First-principles data

NaGeCl$_3$ [R3c], biaxially strained by +2.25% in the (0001) plane, cell otherwise fixed / r²SCAN+D3(BJ)-ATM (remark: without LO-TO splitting) / highest phonon wavenumber at q = 0 (without LO–TO splitting) 306 cm-1